Calculated properties

We ran r²SCAN on monoclinic Ca2Ir2Sn2B (space group C2/m) and found that its dip position in the reflection spectrum is 530 nm and its dip reflectivity R_dip is 40 %. We ran r²SCAN on tetragonal Sr2RuNbO6 (space group I4/m) and found that its dip position in the reflection spectrum is 490 nm and its dip reflectivity R_dip is 18 %. We ran r²SCAN on tetragonal Ca2Ni3CuAs4 (space group P-4m2) and found that its dip position in the reflection spectrum is 490 nm and its dip reflectivity R_dip is 23 %. When orthorhombic Mo2Ir2PtB5 (space group Imm2) is calculated with r²SCAN, the dip position in the reflection spectrum is 520 nm and the dip reflectivity R_dip is 48 %. We ran r²SCAN on orthorhombic Fe2Rh (space group Cmmm) and found that its dip position in the reflection spectrum is 630 nm and its dip reflectivity R_dip is 55 %. When Hf4RuRh3 (space group I4/mmm) is calculated with r²SCAN, the dip position in the reflection spectrum is 500 nm and the dip reflectivity R_dip is 37 %. We ran r²SCAN on tetragonal Zr2Ni2In (space group P4/mbm) and found that its dip position in the reflection spectrum is 480 nm and its dip reflectivity R_dip is 50 %. When tetragonal TiGaSb (space group P4/nmm) is calculated with r²SCAN, the dip position in the reflection spectrum is 670 nm and the dip reflectivity R_dip is 43 %. We ran r²SCAN on Ti3Mn (space group Immm) and found that its dip position in the reflection spectrum is 740 nm and its dip reflectivity R_dip is 53 %. We ran r2SCAN+rVV10 on rhombohedral Ba2PtGa (space group R3m) and found that its dip position in the reflection spectrum is 400 nm and its dip reflectivity R_dip is 25 %. We ran r²SCAN on tetragonal Ni2IrGa (space group P4/mmm) and found that its dip position in the reflection spectrum is 620 nm and its dip reflectivity R_dip is 55 %. When CaYIr2Al (space group Imm2) is calculated with r²SCAN, the dip position in the reflection spectrum is 510 nm and the dip reflectivity R_dip is 41 %. When orthorhombic Sc6Pd5Ga (space group Cmmm) is calculated with r²SCAN, the dip position in the reflection spectrum is 460 nm and the dip reflectivity R_dip is 25 %. We ran r²SCAN on Mg5TiZn6 (space group Cmmm) and found that its dip position in the reflection spectrum is 570 nm and its dip reflectivity R_dip is 65 %. We ran r²SCAN on monoclinic In2Hf3S6 (space group C2/m) and found that its dip position in the reflection spectrum is 600 nm and its dip reflectivity R_dip is 23 %. When cubic La3Pd4Al4 (space group I-43m) is calculated with r²SCAN, the dip position in the reflection spectrum is 400 nm and the dip reflectivity R_dip is 39 %. When Ca2YZrAs4 (space group P2/m) is calculated with r²SCAN, the dip position in the reflection spectrum is 400 nm and the dip reflectivity R_dip is 23 %. We ran r²SCAN on trigonal Sr3Mg2Au4Ga2 (space group P-3m1) and found that its dip position in the reflection spectrum is 700 nm and its dip reflectivity R_dip is 63 %. We ran r²SCAN on TiFe4Ga (space group F-43m) and found that its dip position in the reflection spectrum is 510 nm and its dip reflectivity R_dip is 51 %. When YAgAs2 (space group Pnma) is calculated with r²SCAN, the dip position in the reflection spectrum is 400 nm and the dip reflectivity R_dip is 43 %. When orthorhombic La2AuSn3 (space group Fmmm) is calculated with r²SCAN, the dip position in the reflection spectrum is 500 nm and the dip reflectivity R_dip is 46 %. When tetragonal Sr2Pd4Bi3As (space group P-4m2) is calculated with r²SCAN, the dip position in the reflection spectrum is 460 nm and the dip reflectivity R_dip is 31 %. We ran r²SCAN on tetragonal Cu3AsS4 (space group I-42m) and found that its dip position in the reflection spectrum is 740 nm and its dip reflectivity R_dip is 24 %. We ran r²SCAN on FeCoP (space group P-62m) and found that its dip position in the reflection spectrum is 740 nm and its dip reflectivity R_dip is 50 %.